Calculated properties

[harmonic transition-state theory on rev-vdW-DF2] decomposition of surface-bound cyclo[C(CH(CH₃)₂)CH₂CH₂C(CH₃)CHCH] to adsorbed cyclo[C(CH(CH₃)₂)CHCH₂C(CH₃)CHCH] and adsorbed H over Ru(0001) (remark: this method missed its lab check on barriers): log10 of the forward rate coefficient in s⁻¹ at 200 °C = 10.4, log10 of the forward rate coefficient in s⁻¹ at 300 °C = 11.0, log10 of the forward rate coefficient in s⁻¹ at 400 °C = 11.4, log₁₀(k_−1/s⁻¹), reverse step, per site with θ = 1 for each reacting adsorbate, T = 300 °C = 2.7, log10 of the probability of reaction per surface impingement from the gas at 300 °C = 0.0
[harmonic transition-state theory on optB88-vdW//rev-vdW-DF2] conversion of the ring species cyclo[CCHCHCHCH]* to cyclo[CCCHCHCH]* with release of H* onto Mo(111) (remark: the same calculation in rev-vdW-DF2 missed its lab check on barriers): log10 of the forward rate coefficient in s⁻¹ at 200 °C = 8.9, log10 of the forward rate coefficient in s⁻¹ at 300 °C = 9.6, log10 of the forward rate coefficient in s⁻¹ at 400 °C = 10.1, log₁₀(k_−1/s⁻¹), reverse step, per site with θ = 1 for each reacting adsorbate, T = 300 °C = 2.9
[harmonic transition-state theory on r2SCAN+rVV10//rev-vdW-DF2] surface dissociation step O₂(ad) → 2 O(ad) on rhodium(111) with a pre-existing oxygen coverage of 6.0 atoms per nm², slab area 1.01 × 10⁻¹⁴ cm² per cell (remark: the same calculation in rev-vdW-DF2 missed its lab check on clean surfaces' barriers; the slab's lower magnetic state isn't used): log10 of the forward rate coefficient in s⁻¹ at 200 °C = 7.3, log10 of the forward rate coefficient in s⁻¹ at 300 °C = 8.3, log10 of the forward rate coefficient in s⁻¹ at 400 °C = 9.0, log₁₀(k_−1/s⁻¹), reverse step, per site with θ = 1 for each reacting adsorbate, T = 300 °C = -10.4
[harmonic transition-state theory on r2SCAN+rVV10//rev-vdW-DF2] the reaction CH3CO* → CH3C* + O* on Ir(211) (remark: the same calculation in rev-vdW-DF2 missed its lab check on barriers): log10 of the forward rate coefficient in s⁻¹ at 200 °C = -0.2, log10 of the forward rate coefficient in s⁻¹ at 300 °C = 2.0, log10 of the forward rate coefficient in s⁻¹ at 400 °C = 3.5, log₁₀(k_−1/s⁻¹), reverse step, per site with θ = 1 for each reacting adsorbate, T = 300 °C = -1.0